First-principles data

| Crystal | Symmetry | Case | Functional | Remark | Mean initial-state As 3d binding energy shift of 4 atoms at 2.7 Å from the defect centre, relative to the pristine crystal [eV] |
|---|---|---|---|---|---|
| zinc blende GaAs | F4̄3m | Bi replacing Ga (Bi_Ga), charge state +2 | DFT-r2SCAN | such values missed their lab check; one k-point can split like atoms by about 0.3 eV | 1.06 |